Calculated properties

Task: estimate the r²SCAN+rVV10 result for strontium pyrotantalate (010) [Cmcm] on a RbYS2(10-14) [R-3m] substrate.
Answer: work of separation 0.831 J/m², shortest distance across 2.41 Å and interface dipole -0.248 eV